orthorhombic copper indium aluminum oxide (Cu₂InAlO₄) in #51, neutral In vacancy, calculated in a cell of 32 atoms; r2SCAN+D3(BJ)-ATM; total spin moment per cell: 3 μB; maximum site-projected spin moment: 0.294 μB
ferroelectric orthorhombic hafnium dioxide, In substituting for Hf, substituted fraction x = 1/8; HLE16; total spin moment per cell: 1.002 μB; maximum site-projected spin moment: 0.169 μB
cubic cesium hexachloroselenate(IV) in #225, neutral Se interstitial, calculated in a cell of 36 atoms; DD-r2SCANH (remark: doubtful); total spin moment per cell: 2 μB
cubic magnesium titanium oxide (Mg₆TiO₈) in #225, Ga substituting for Mg, Ga doping level: 4.17%; DFT-PBEsol (remark: doubtful: the cell isn't fully relaxed); total spin moment per cell: 0.499 μB; maximum site-projected spin moment: 0.238 μB
chalcopyrite AGS in #122, Pd substituting for Ag, Pd doping level: 12.5%; r2SCAN+rVV10; total spin moment per cell: 1 μB; maximum site-projected spin moment: 0.568 μB
monoclinic Ge₃AsP₂ in #12, In substituting for Ge (next to 1 Ge and 3 P), substituted fraction x = 1/18; rVV10 (remark: doubtful); total spin moment per cell: 0.496 μB; maximum site-projected spin moment: 0.039 μB
In4P3As in Pmm2, neutral In vacancy (next to 4 P), 32-atom cell; DFT-r2SCAN (remark: doubtful: the moment doesn't fit the electron count, so bands are partly filled on this k-mesh); total spin moment per cell: 1.889 μB; maximum site-projected spin moment: 0.432 μB
montroydite (mercury oxide) in #62, Au substituting for Hg, substituted fraction x = 1/16; r2SCAN+D3(BJ); total spin moment per cell: 1 μB; maximum site-projected spin moment: 0.369 μB
rhombohedral magnesium cadmium zinc oxide (Mg₂Cd₂Zn₃O₇) in #160, neutral Mg vacancy (site 1 of 2), calculated in a cell of 42 atoms; DFT (LDA) (remark: doubtful: the moment doesn't fit the electron count, so bands are partly filled on this k-mesh); total spin moment per cell: 1.803 μB; maximum site-projected spin moment: 0.344 μB
cubic copper manganese sulfide (CuMn₂S₄) in #227, N substituting for S, N doping level: 12.5%; DFT-HSE06; total spin moment per cell: 13 μB; maximum site-projected spin moment: 3.539 μB
rock-salt magnesium selenide, Re substituting for Mg, substituted fraction x = 1/16; PBEsol+SOC (remark: doubtful); total spin moment per cell: 0.460 μB; maximum site-projected spin moment: 0.335 μB; maximum absolute site-resolved orbital moment m_orb: 0.436 μB
UCu2P2O10 in C2/m, neutral P-on-Cu antisite, 30-atom cell; DFT-PBEsol (remark: doubtful: the moment doesn't fit the electron count, so bands are partly filled on this k-mesh); total spin moment per cell: 0.583 μB; maximum site-projected spin moment: 0.561 μB
niobium vanadium telluride (Nb₃VTe₈), Sb substituting for Te (next to 2 Nb and 1 V) in a sheet, Sb doping level: 4.17%; DFT-HSE06 (remark: not the ground state; doubtful: the cells may differ in a second way, such as a distortion that only some of them made, so their differences needn't come from the stated change); total spin moment per cell: 7.029 μB; maximum site-projected spin moment: 2.409 μB
SrBeF4 in P21/c, Li substituting for Be, 1 in 8; DFT-PBEsol; total spin moment per cell: 1 μB; maximum site-projected spin moment: 0.244 μB
Gd2Hf2O7 in Fd-3m, Bi substituting for Hf, 1 in 8; EV93; total spin moment per cell: 55 μB; maximum site-projected spin moment: 6.750 μB
orthorhombic In₂BaS₂Se₂ in #66, P substituting for S, substituted fraction x = 1/8; SCAN+rVV10; total spin moment per cell: 1 μB; maximum site-projected spin moment: 0.346 μB
YAP (yttrium monoaluminate), W substituting for Al, substituted fraction x = 1/8; DFT-PBEsol; total spin moment per cell: 3 μB
clausthalite (lead(II) selenide), Mo substituting for Pb, substituted fraction x = 1/16; PBEsol+SOC (remark: doubtful: the moment doesn't fit the electron count, so bands are partly filled on this k-mesh); total spin moment per cell: 2.94 μB; maximum site-projected spin moment: 2.251 μB; maximum absolute site-resolved orbital moment m_orb: 0.104 μB
AgAlTe2 in I-42d, Fe substituting for Ag, 1 in 8; DFT-r2SCAN; total spin moment per cell: 3 μB; maximum site-projected spin moment: 2.866 μB
LaNi2O4 in C2/c, Zr substituting for La, 1 in 4; r2SCAN+rVV10; total spin moment per cell: 3 μB; maximum site-projected spin moment: 0.418 μB
wurtz-stannite Cu₂MgSiSe₄, W substituting for Si, W doping level: 12.5%; DFT (LDA); total spin moment per cell: 2 μB; maximum site-projected spin moment: 1.409 μB
rhombohedral hafnium niobium chromium nitride (HfNb₂Cr₂N₅) in #160, Co substituting for Cr (site 1 of 2), substituted fraction x = 1/8; HSEsol (remark: doubtful: the cells may differ in a second way, such as a distortion that only some of them made, so their differences needn't come from the stated change); total spin moment per cell: 19.77 μB
tetragonal strontium titanium oxide in #140, Br substituting for O (6-fold site), substituted fraction x = 1/24; HISS (remark: doubtful); total spin moment per cell: 0.500 μB; maximum site-projected spin moment: 0.056 μB
orthorhombic magnesium tin oxide (MgSnO₂) in #40, N substituting for O (next to 1 Mg and 3 Sn), substituted fraction x = 1/16; DFT-PBEsol; total spin moment per cell: 0.998 μB; maximum site-projected spin moment: 0.221 μB